Computed values

formula, symmetry, case, experiment, theory, remark, calculated E_gap [eV]
BaSnAs, P2_1/m, -, -, HSE06, -, 0.00
Sc3Zr3MnSb2, P-62m, -, -, vdW-DF2, -, 0.00
C16H8Br8GaS4Se8, C2/c, under uniaxial strain of +0.5% in the [001] direction, -, HSE06+D3(BJ), -, 0.00
Ta2Fe3Ni4, C2/m, lattice fixed to that of V2Fe3Ni4, -, PBEsol, -, 0.00
LiHg2TlTe4, Fmm2, -, -, PBE0-1/3, -, 1.90
Cu5Co6Ga, Cmmm, -, -, HSEsol, doubtful: it relaxed to a cell whose proportions differ from the given one's by over 8%, 0.00
chalcopyrite CuGaS2, -, under uniaxial strain of -0.75% in the [100] direction, "unstrained CuGaS2 (chalcopyrite, I-42d): band gap = 2.4 eV (direct)", r²SCAN, -, 1.27
ordered Hg0.125Zn0.875S0.875Se0.125, P3m1, -, -, B3PW91, -, 1.54